We ran DFT (PBEsol) on karelianite (V₂O₃) and found that its unit-cell parameter a is 4.781 Å, its cell parameter along the c axis is 14.24 Å, its ρ_calc is 5.296 g cm⁻³ and its average distance from each atom to its closest neighbor is 1.949 Å. When it is measured, a = 4.952, c = 14.005 Å (corundum, 298 K) and the density is 4.87 g/cm³ (corundum, given as specific gravity).

We ran PET-OMat-S (machine-learned potential) on Ti₄Ir₇Co (space group C2/m) and found that its Hill shear modulus is 103.4 GPa and its Young's modulus (Voigt–Reuss–Hill average) is 270.1 GPa.

We ran mBJ on NaLiY₂Te₄ (space group Cm) and found that its electron effective mass is 0.48 m_0.

We ran PBE+U on GdCo₉Ge₄ (space group I4/mcm) and found that its unit-cell parameter a is 7.864 Å and its cell parameter along the c axis is 11.80 Å.